r2SCAN+rVV10 predicts that the band of the bend of SiH bonded to Cl and two O (2 modes per cell) at the reacting site after the step O-SiHCl2* + H2O → O-SiHCl(OH)* + HCl (earlier: SiHCl3 binds at O-H and loses Cl as HCl) on amorphous SiO2 with 4.1 OH per nm² (1.5 nm² cell) (remark: one small patch, and a learned potential made the glass; the product may have lower forms) has a relative contribution of the named vibration to the band of 67 %.